Simulation summary

1. cubic AgCu$_3$Br$_4$ [Pm$\bar{3}$m, no. 221]: GFN1-xTB (tight binding) (remark: doubtful: the cell and its end members may not have kept one structure) ΔE$_{mix}$ vs. Fm$\bar{3}$m AgBr and Fm$\bar{3}$m CuBr 35.86 meV/atom